DFT results

r2SCAN+rVV10 run on HfO2 in the monoclinic P21/c phase with Si on 12.5% of cation sites, the dopants occupying adjacent cation planes in turn, planes perpendicular to the polar-phase b axis, Hf28Si4O64 supercell, cell shape and volume relaxed to zero stress (remark: the monoclinic phase is strongly distorted) finished: effective coordination number of Si = 4.4, mean bond length of Si = 1.717 Å, effective coordination number of Hf = 6.5, mean bond length of Hf = 2.113 Å, effective coordination number of O = 2.8, mean bond length of O = 2.017 Å